Computed values

## Nd4TeSe5 in I-4
r²SCAN+rVV10 results
mean surface energy of the equilibrium shape: 0.79 J/m²
share of the equilibrium shape on its main form of face: 32 %
flatness of the equilibrium shape: 1.09
elongation of the equilibrium shape: 1
sphericity of the equilibrium shape: 0.96
formation energy of a 5 nm particle: -1.957 eV per atom

## Zr₃Nb₃CN₅ in P4mm
DFT (r2SCAN) results
mean surface energy of the equilibrium shape: 1.33 J/m²
share of the equilibrium shape on its main form of face: 65 %
flatness of the equilibrium shape: 1.1
elongation of the equilibrium shape: 1
sphericity of the equilibrium shape: 0.81
formation energy of a 5 nm particle: -1.288 eV per atom

## Sr₂Ta₂O₇ in Cmcm
r²SCAN+rVV10 results
mean surface energy of the equilibrium shape: 1.06 J/m²
share of the equilibrium shape on its main form of face: 46 %
flatness of the equilibrium shape: 1.74
formation energy of a 5 nm particle: -3.246 eV per atom

## CsCo₂₀Ge₆ in P-3m1
DFT (r2SCAN) results
mean surface energy of the equilibrium shape: 1.08 J/m²
share of the equilibrium shape on its main form of face: 70 %
flatness of the equilibrium shape: 1
elongation of the equilibrium shape: 1.73
sphericity of the equilibrium shape: 0.88
formation energy of a 5 nm particle: 0.175 eV per atom

## ordered Na₀.₅Li₀.₅AlTe₂ in I-42m, face: (0 0 1)
r²SCAN+rVV10 results
remark: with most of the surface rearranged
mean surface energy of the equilibrium shape: 0.35 J/m²
share of the equilibrium shape on its main form of face: 38 %
flatness of the equilibrium shape: 1
elongation of the equilibrium shape: 1.01
sphericity of the equilibrium shape: 0.93
formation energy of a 5 nm particle: -0.671 eV per atom

## Na₂WO₄ in Cmcm
DFT (r2SCAN) results
mean surface energy of the equilibrium shape: 0.31 J/m²
share of the equilibrium shape on its main form of face: 33 %
flatness of the equilibrium shape: 1.07
elongation of the equilibrium shape: 1.21
sphericity of the equilibrium shape: 0.88
formation energy of a 5 nm particle: -2.255 eV per atom

## Co4GeSi7 in Fd-3m
DFT (r2SCAN) results
mean surface energy of the equilibrium shape: 1.49 J/m²
flatness of the equilibrium shape: 1
elongation of the equilibrium shape: 1
formation energy of a 5 nm particle: -0.176 eV per atom

## CsHf₆Si₁₀Te₂ in P-4m2
r²SCAN+rVV10 results
mean surface energy of the equilibrium shape: 0.63 J/m²
share of the equilibrium shape on its main form of face: 71 %
flatness of the equilibrium shape: 4.98
elongation of the equilibrium shape: 1
sphericity of the equilibrium shape: 0.62
formation energy of a 5 nm particle: -0.549 eV per atom